Calculated properties

Within r²SCAN, indium oxide [P21/c] is found to have a mass per unit volume of 6.94 g/cc and an E_coh per atom of 4.45 eV per atom. In the lab, In2O3 (Ia-3) shows a cohesive energy of 4.46 eV per atom (heats of formation). In the lab, In2O3 (bcc, Ia-3) shows a density of 7.18 g/cm³.
CoNi2 [Pnma] was studied in r²SCAN, where its mass per unit volume equals 9.23 g/cc, its energy relative to the most stable decomposition products equals 15 meV per atom, its E_coh per atom equals 4.67 eV per atom and its electronic DOS g(EF) equals 0.89 per eV per atom.